DFT results

ωB97X-D3(BJ) predicts that the pre-reactive complex for gas-phase ligand exchange between Ni(CH2CHCH2)2 and Ga(CH3)3 to form Ni(CH2CHCH2)(CH3) and Ga(CH2CHCH2)(CH3)2 (spin-zero state) has a Ga–C distance (bond formed in the reaction) of 3.30 Å and a Ga-C Mayer bond order (bond formed by the reaction) of 0.04. ωB97X-D3(BJ) gives the transition state of the gas-phase protolysis Ga(CH3)3 + PH3 → Ga(CH3)2(PH2) + CH4 (singlet path) a breaking Ga–C bond length of 2.16 Å, a bond order (Mayer) of the Ga–C bond undergoing cleavage of 0.61, a breaking H–P bond length of 1.78 Å, a bond order (Mayer) of the H–P bond undergoing cleavage of 0.45, a Ga···P separation in the nascent bond of 2.53 Å and a Mayer bond order of the incipient Ga···P bond of 0.48. ωB97X-D3(BJ) gives gas-phase ligand exchange between Ga(C2H5)(CH3)2 and Al(CH3)3 to form Ga(CH3)3 and Al(C2H5)(CH3)2 a length of the newly formed Ga–C bond in the first product of 1.97 Å, a Mayer bond order of the new Ga-C bond in the first product of 1.03, a Hirshfeld stockholder charge on the first product's gallium atom of 0.52 e, a d(Al–C) of the new bond in the second product of 1.96 Å, an Al–C Mayer bond order in the second product (new bond) of 1.01 and a q_Hirshfeld(Al) in product 2 of 0.58 e. ωB97X-D3(BJ) gives the pre-reactive complex for gas-phase ligand exchange between GaH2(C2H5) and AlH3 to form GaH3 and AlH2(C2H5) (spin-zero state) a r_Ga–C (bond cleaved in the reaction) of 1.96 Å, a Ga-C MBO (bond broken on reaction) of 1.03, a r_Al–H (bond cleaved in the reaction) of 1.74 Å, an Al-H MBO (bond broken on reaction) of 0.50, a Ga–H distance (bond formed in the reaction) of 1.76 Å and a Ga-H Mayer bond order (bond formed by the reaction) of 0.44.